Within v2-sregTM, the (110) ordered Ta0.375Nb0.625 surface [P4/mmm] (11.6 Å thick film) is found to have a N(E) within ~0.2 eV of EF of 1.404 states/eV per atom.